DFT results

Q: What does DFT-r2SCAN give for BiO2 (P2/c)?
A: The magnetic moment is 0.0 μB/atom.

Q: What does DFT-r2SCAN give for Co2NiAl2 (I4/mmm, tetragonal)?
A: The magnetic moment is 0.6 μB/atom.

Task: estimate the DFT-r2SCAN result for AuOs3O9 (P6/mmm, hexagonal).
Answer: magnetic moment 0.0 μB/atom

Q: What does DFT-r2SCAN give for K2BiFeO6 (Fm-3m, cubic)?
A: The magnetic moment is 0.4 μB/atom.

Q: What does DFT-r2SCAN give for BaMnPb (P4/nmm, tetragonal)?
A: The magnetic moment is 0.0 μB/atom.

Task: estimate the DFT-r2SCAN result for MoBe4Si (F-43m, cubic).
Answer: magnetic moment 0.0 μB/atom

Q: What does PBE0 give for BaPb2F6 (I4/mmm, tetragonal)?
A: The magnetic moment is 0.0 μB/atom.

Task: estimate the DFT-r2SCAN result for RaNiMn2O6 (P-31m, trigonal) (remark: the magnetic order is undecided).
Answer: magnetic moment 0.4 μB/atom